Computed values

- monoclinic CsKNa₂TeSe [Pm]: PBEsol effective mass of electrons 0.23 m_e
- monoclinic Sr₂BiSbO₄BrCl [Pm]: PBEsol effective mass of electrons 0.87 m_e
- monoclinic In₂Al₅GaP₆Sb₂ [Pm]: PBEsol (remark: doubtful) effective mass of electrons 0.32 m_e
- rhombohedral InS [R3̄m], two-dimensional crystal, thickness of 4 layers: HSE06+D3 effective mass of electrons 0.21 m_e